rev-vdW-DF2 run on Hacac adsorbed on Si-terminated IrSi(011) (axes b < a < c), Hacac: acetylacetone (enol) (remark: this method missed its lab check on binding energies) finished: adsorption Gibbs free energy ΔG_ads(T, p) at T = 200 °C and p = 10 Pa, harmonic approximation = -0.23 eV, adsorption Gibbs free energy ΔG_ads(T, p) at T = 300 °C and p = 10 Pa, harmonic approximation = 0.07 eV, adsorption Gibbs free energy ΔG_ads(T, p) at T = 400 °C and p = 10 Pa, harmonic approximation = 0.37 eV
DFT (r2SCAN) run on HfO₂ in the polar orthorhombic Pca2_1 structure with Al replacing 6.25% and Y replacing 6.25% of the cations, charge-balanced by vacancies on 3.12% of the O sites, fully relaxed, one Hf₂₈Al₂Y₂O₆₂ SQS, uniform shift-across (SA) switching path through Pbcm, O passing through the cation planes (remark: not checked against measurements; the polar phase is strongly distorted) finished: ferroelectric switching barrier = 174.1 meV per formula unit, energy difference between the reversed and initial states at fixed dopant positions = 19.1 meV per formula unit, spontaneous polarization P_s (half the switched charge along c) = 84.9 μC/cm²
r²SCAN ΔSCF on r²SCAN+rVV10 geometries run on (101) face of alpha-cristobalite SiO₂ carrying 4.9 hydroxyls per square nanometre as single silanols, C atom (in a molecule with no bond to the surface; bonded to H and 2 C; one of 5 alike) of intact adsorbed SiPh(OMe)3, adsorbed at an areal density of 0.61/nm² (remark: not checked against measurements) finished: core-level C 1s binding-energy shift (relative to C bonded to H and 2 C in gaseous SiPh(OMe)3, 1.39 and 1.39 Å from its heavy neighbours) = 0.77 eV, initial-state part of the C 1s shift (relative to C bonded to H and 2 C in gaseous SiPh(OMe)3, 1.39 and 1.39 Å from its heavy neighbours) = 1.21 eV, final-state (screening) part of the C 1s shift (relative to C bonded to H and 2 C in gaseous SiPh(OMe)3, 1.39 and 1.39 Å from its heavy neighbours) = -0.44 eV
r²SCAN on HSE06 geometries run on 3C-SiC (F4̄3m, no. 216), boron on the carbon site, 3C polytype, charge +1, spin 1, about C3v symmetry, nucleus: Si with 3 C at 1.86 to 1.88 Å and 1 B at 2.02 Å, 2.02 Å from the atom with the most spin, mean of 3 alike (remark: the ground state is unsure) finished: spin density integrated over the atom's Voronoi cell = 0.078 electrons
B2GP-PLYP-D3(BJ)//ωB97X-D3(BJ) run on gas-phase dissociative electron attachment e⁻ + TiCl3(acac) → TiCl3 + acac⁻, acac: acetylacetonato (remark: not checked against measurements) finished: thermodynamic energy threshold E_thr at 0 K = 1.30 eV
harmonic transition-state theory on r²SCAN+rVV10//rev-vdW-DF2 run on dissociation of adsorbed CH₂OH into CHOH* and H* on Si-terminated t-WSi₂(112) (tetragonal) (remark: the same calculation in rev-vdW-DF2 missed its lab check on barriers; the surface itself rearranges) finished: log10(k_rev/s⁻¹) at 300 °C, per site at unit coverages = -0.4
rev-vdW-DF2 run on free-standing 2H-MoS₂ monolayer with Se at the S site (remark: a lower bound, as the guest's own compounds aren't counted; not checked against measurements) finished: neutral defect formation energy under Mo-rich conditions, with μ_Se referenced to solid Se = -0.93 eV, neutral defect formation energy under S-rich conditions, with μ_Se referenced to solid Se = 0.41 eV
DFT (LDA) run on Ba-substituted polar orthorhombic ZrO₂ with Ba on 3.12% of cation sites and 1.56% of the O sites vacant to compensate it, single-domain (001) epitaxial film at -2% in-plane biaxial strain, single Zr₃₁BaO₆₃ SQS, 1 ∥ long axis, 3 ∥ polarization defined relative to the fluorite phase (remark: not checked against measurements; functionals disagree widely) finished: piezoelectric constant e33 = -1.35 C m⁻²